First-principles data

mBJ predicts that Al2NP in R3m has an orientationally averaged effective hole mass (harmonic average) of 0.419 m₀. GGA-PBE predicts that InSc₃O₆ in Pm (at 4 GPa) (remark: doubtful) has an orientationally averaged effective hole mass (harmonic average) of 1.325 m₀. WC gives MgZn3S2Se2 in P3m1 (at 2 GPa) an orientationally averaged effective hole mass (harmonic average) of 0.335 m₀. GFN1-xTB (tight binding) predicts that Si2GeN4 in P21/m (+2% uniaxial strain along [010]) has an orientationally averaged effective hole mass (harmonic average) of 2.030 m₀, an energy relative to the unstrained structure of 4.241 meV/atom and a σ_uniaxial (tensile > 0) of 5.753 GPa. rev-vdW-DF2 predicts that Ba3ZrTi2O9 in Pmm2 (remark: doubtful) has an orientationally averaged effective hole mass (harmonic average) of 1.243 m₀. r²SCAN predicts that LaYLu2O6 in Pm (+1% uniaxial strain along [100]) has an orientationally averaged effective hole mass (harmonic average) of 1.171 m₀, an energy relative to the unstrained structure of 0.410 meV/atom and a σ_uniaxial (tensile > 0) of 1.278 GPa. optB88-vdW gives GeBi2Te4 in R-3m an orientationally averaged effective hole mass (harmonic average) of 0.124 m₀. optB86b-vdW predicts that ScPb₂BiO₆ in Imm2 (remark: doubtful) has an orientationally averaged effective hole mass (harmonic average) of 0.950 m₀. GGA-PBEsol predicts that Hf2SnSiO8 in I-4m2 (remark: doubtful) has an orientationally averaged effective hole mass (harmonic average) of 3.810 m₀. GGA-PBE predicts that CsLaAl2As2 in Pm has an orientationally averaged effective hole mass (harmonic average) of 0.360 m₀. RPBE gives K₄ZnP₂ in C222₁ (remark: doubtful) an orientationally averaged effective hole mass (harmonic average) of 4.644 m₀. r2SCAN+D3(BJ) gives LiCuCl₂ in R3̄m (at 12 GPa) an orientationally averaged effective hole mass (harmonic average) of 1.314 m₀.